Simulation summary

Calculations on Cl7 Rb1 Y2 (#65) with r2SCAN yield a bulk modulus B of 33 GPa.
With LDA, we obtain for NiMnAl2O6 (R3) (compare: mixture) a V<sub>LDA</sub> of 8.53 A^3/atom, a formation energy in the local density approximation of -2.452 eV per atom and a maximum atomic moment m<sub>max</sub> within the LDA of 2.11 Bohr magnetons.
With r²SCAN+U, we obtain for Cr1 Li1 Ni2 O4 (#74) a calculated direct gap E<sub>g</sub>^dir of 2.17 eV.
Calculations on Rb2 Te3 (#71) with r²SCAN+rVV10 yield a formation enthalpy of -0.87 eV per atom.
Calculations on I10 Rb6 Sn1 (#163) with r²SCAN+rVV10 yield a formation enthalpy of -1.32 eV per atom.
Calculations on Cu4 Ni1 O5 (#87) with r2SCAN yield a calculated direct gap E<sub>g</sub>^dir of 0.15 eV.
Calculations on HfOs3 (Pm-3m) with PBE yield a magnetic moment per atom of 0.00 μ_B/atom.
Calculations on As2 Pd2 Rb1 (#139) with r2SCAN yield a crystallographic density D<sub>x</sub> of 6.15 g/cm^3, a cohesive energy E<sub>c</sub> of 3.42 eV per atom and an electronic DOS g(E<sub>F</sub>) of 0.48 per eV per atom.